Simulation summary

formula  space group  method  remark  energy of mixing ΔE_mix (reference states: Na₂TiF₆ and Cu₂TiF₆, both in space group P3̄1m) [meV/atom]
NaCuTiF6  P312  DFT (PBEsol)  doubtful: the cell and its end members may not have kept one structure  5.788